Computed values

According to mBEEF, a (110) slab of HfCrRuAl intermetallic (F-43m) (15.4 Å film) (remark: doubtful: it includes the strain energy of another functional's geometry) has a surface energy γ of 2.37 J/m2. According to vdW-DF2, the neutral point defect H(i) in IrSn4 intermetallic (C2/m) (30-atom cell) has a DOS near EF (about ±0.4 eV) of 0.387 states/eV per atom.